First-principles data

Within r2SCAN+rVV10//rev-vdW-DF2, CHCHC(C)O* + O* → CCHC(C)O* + OH* on Ru(10-15) (remark: the same calculation in rev-vdW-DF2 missed its lab check) is found to have an activation barrier from the separately adsorbed reactants of 1.36 eV. Within rev-vdW-DF2, the reaction Mo((CH3)3CN)2Cl2* + B* → Mo((CH3)3CN)2Cl* + BCl* on Mo(110) (remark: this method missed its lab check; the barrier may be far too high, as the path may not begin at the reactant's lowest pose) is found to have an activation barrier from the separately adsorbed reactants of 1.05 eV.